When palladium at the (10-11)[1-210] symmetric tilt grain boundary in hcp ruthenium (one solute atom per 0.66 nm²) is calculated with RPBE (remark: only its sign in r2SCAN was checked against measurements), the ΔW_sep per solute atom (Rice-Wang), as-cleaved solute site, negative for embrittlement is -0.81 eV.
We ran r2SCAN on r2SCAN+rVV10 geometries on a surface F atom (bonded to 2 Hf, and to Hf of the adsorbate; level with the adsorbate-free surface's top heavy atom) beside intact adsorbed HfCp(NMe2)3 on fluorinated monoclinic HfO2(001), with 7.6 bridging F per nm² (coverage 0.95 per nm²) (remark: one of several forms of this termination; the surface is metastable, as it has a lower form) and found that its net Bader charge of the fluorine atom in the ground state is -0.78 e and its Bader charge on core-ionised F, counting the hole's positive charge is -0.05 e.
We ran G0W0@ωB97X-D3(BJ)//ωB97X-D3(BJ) on gaseous CuH(dmap) (name: (1-dimethylamino-2-propoxo)hydridocopper) (remark: not checked against measurements) and found that its binding energy of occupied level 7, counted from the highest, with levels of like energy grouped is 11.3 eV, its binding energy of occupied level 8, counted from the highest, with levels of like energy grouped is 11.4 eV, its binding energy of occupied level 9, counted from the highest, with levels of like energy grouped is 11.8 eV, its binding energy of occupied level 10, counted from the highest, with levels of like energy grouped is 11.9 eV, its binding energy of occupied level 11, counted from the highest, with levels of like energy grouped is 12.0 eV and its binding energy of occupied level 12, counted from the highest, with levels of like energy grouped is 12.1 eV.
We ran harmonic transition-state theory on r2SCAN+rVV10//rev-vdW-DF2 on the reaction NH* → H* + N* on Al/Co-terminated CoAl(110) precovered with 6.6 Al(CH3) per nm² (0.91 nm² cell) (remark: the same calculation in rev-vdW-DF2 missed its lab check on clean surfaces' barriers; an adsorbed state may be short-lived; the barrier may be too high, as the path starts above the reactants' lowest state; the layer rearranges into a higher form than its reference, and a lower one may exist; the slab's lower magnetic state isn't used) and found that its decadic logarithm of the forward rate coefficient in s⁻¹ at 200 °C is -4.8, its decadic logarithm of the forward rate coefficient in s⁻¹ at 300 °C is -1.5 and its decadic logarithm of the forward rate coefficient in s⁻¹ at 400 °C is 0.7.